Q: What does HSE06 give for RbCdFe2Br8 [C2/m, no. 12]?
A: The sizes of the largest moments within atomic spheres (Fe) is 3.95 μB and the sizes of the largest moments within atomic spheres (Br) is 0.16 μB.

Task: estimate the r2SCAN result for Ba3RhAu [P21/m, no. 11].
Answer: resistivity times mean free path along worst axis 72.6 ×10⁻¹⁶ Ω m²

Q: What does r2SCAN give for Ti3Cu4In2 [P-3m1, no. 164]?
A: The volume is 15.3 Å³ per atom.

Q: What does r²SCAN+U shifted to the HSE06 gap give for K3MnF6 [P21/c]?
A: The refractive index at long wavelengths is 1.43, the electronic permittivity is 2.05, the refractive index at 589 nm is 1.44, the birefringence at long wavelengths is 0.048, the birefringence at 589 nm is 0.052 and the Abbe number is 70.

Q: What does r²SCAN+rVV10 give for Rb2PdBr2Cl2 [Cmmm, no. 65]?
A: The energy of formation is -1.50 eV per atom.

Q: What does r2SCAN give for Y2Ga3Al [Cm, no. 8]?
A: The plasma frequency is 3.84 eV, the rms Fermi velocity is 4.81 ×10⁵ m/s, the resistivity times mean free path is 16.9 ×10⁻¹⁶ Ω m², the lowest plasma frequency is 3.45 eV, the highest plasma frequency is 4.49 eV and the resistivity times mean free path along best axis is 11.8 ×10⁻¹⁶ Ω m².

Task: estimate the r2SCAN result for RuIrGa2 [P4/mmm, no. 123].
Answer: field gradient Vzz (Ru) 2.42 ×10²¹ V/m², field gradient's asymmetry (Ru) 0.00, quadrupole coupling size (Ru) 26.9 MHz, highest NQR line (Ru) 8.08 MHz, field gradient Vzz (Ga) 0.21 ×10²¹ V/m² and field gradient's asymmetry (Ga) 0.00

Q: What does r2SCAN give for Tl3YAs2O6 [P-3m1]?
A: The distance to the next valence band is 0.00 eV.

Task: estimate the r2SCAN result for Rh6Ga5Al [Immm].
Answer: absorption of a small sphere in water (400 to 700 nm) 15 μm²/μm³ and absorption of a small sphere in water (700 to 1350 nm) 7.8 μm²/μm³

Q: What does r2SCAN give for the 99Ru nuclear gamma resonance (NGR) spectrum of Sc3Ru2PtGa3 [P-62m, no. 189]?
A: The isomer shift against Ru metal (Ru) is -0.06 mm/s, the quadrupole coupling (Ru) is 0.44 mm/s, the field gradient Vzz (Ru) is 5.74 ×10²¹ V/m² and the field gradient's asymmetry (Ru) is 0.00.

Q: What does r2SCAN give for Ti3IrCu2 [Cmmm, no. 65]?
A: The energy of formation is -0.40 eV per atom.

Task: estimate the r²SCAN+U result for Cd3Mn5Cl16 [Cm, no. 8].
Answer: mean Bader charge (Cd) 1.23 e, mean Bader charge (Mn) 1.47 e and mean Bader charge (Cl) -0.69 e

Q: What does r²SCAN+rVV10 give for CaGeSe2 [Pm]?
A: The electron density of states mass is 0.75 m_e, the effective density of conduction states at 300 K is 1.6e+19 per cm³, the distance to the next conduction band is 0.47 eV, the hole mass is 0.36 m_e, the hole density of states mass is 0.55 m_e and the effective density of valence states at 300 K is 1e+19 per cm³.

Q: What does r2SCAN give for Sr2Zn2O2SeS [P3m1, no. 156]?
A: The electrons per atom (filled shells, S 3p) is 5.3 and the band centre from the valence band top (filled shells, S 3p) is -2.39 eV.

Q: What does r2SCAN give for BaPd6Ga4 [P-6m2, no. 187]?
A: The permittivity at 633 nm (ε1) is -3.4 and the permittivity at 633 nm (ε2) is 17.

Task: estimate the r2SCAN result for Cs2BaHgF6 [Fm-3m].
Answer: energy above hull 60 meV/atom, cohesive energy 3.80 eV/atom, density 5.35 g/cm³ and formation energy with spin-orbit coupling -2.876 eV/atom

Q: What does r²SCAN+rVV10 give for Ba2LaSnS5 [Cmc21, no. 36]?
A: The plasma frequency is 2.06 eV, the rms Fermi velocity is 9.23 ×10⁵ m/s, the resistivity times mean free path is 108 ×10⁻¹⁶ Ω m², the lowest plasma frequency is 0.04 eV, the highest plasma frequency is 3.55 eV and the resistivity times mean free path along best axis is 36.4 ×10⁻¹⁶ Ω m².

Q: What does r²SCAN+rVV10 give for C40H26K2O8 [C2/c]?
A: The electrons per atom (filled shells, K 3p) is 6.0, the band centre from the valence band top (filled shells, K 3p) is -11.86 eV, the electrons per atom (filled shells, H 1s) is 0.7, the band centre from the valence band top (filled shells, H 1s) is -5.87 eV, the electrons per atom (filled shells, C 2p) is 2.8 and the band centre from the valence band top (filled shells, C 2p) is -4.75 eV.

Q: What does r²SCAN+rVV10 give for WMo3Te6Se2 [P3m1, no. 156]?
A: The electrons per atom (filled shells, Te 5p) is 4.1, the band centre from the valence band top (filled shells, Te 5p) is -3.19 eV, the electrons per atom (filled shells, Se 4p) is 4.2 and the band centre from the valence band top (filled shells, Se 4p) is -3.79 eV.

Q: What does r²SCAN shifted to the HSE06 gap give for YAgSeS [R-3m, no. 166]?
A: The refractive index at long wavelengths is 2.66, the electronic permittivity is 7.08, the refractive index at 589 nm is 2.92, the birefringence at long wavelengths is 0.024, the birefringence at 589 nm is 0.039 and the onset of direct absorption at 1 per μm is 2.53 eV.

Task: estimate the r2SCAN result for TbCd3 [Cmcm, no. 63].
Answer: resistivity times mean free path along worst axis 20.9 ×10⁻¹⁶ Ω m²

Q: What does r²SCAN+rVV10 give for Ba2PdAl [R3m]?
A: The mean Bader basin volume (Ba) is 48.0 Å³, the mean Bader basin volume (Pd) is 35.2 Å³ and the mean Bader basin volume (Al) is 21.5 Å³.

Q: What does HSE06 give for Ra2MnMoO6 [Fm-3m, no. 225]?
A: The computed band gap is 2.71 eV.

Task: estimate the r²SCAN+rVV10 result for La8GeP3Te4 [R-3m].
Answer: states at Fermi level with spin-orbit coupling 0.42 per eV per atom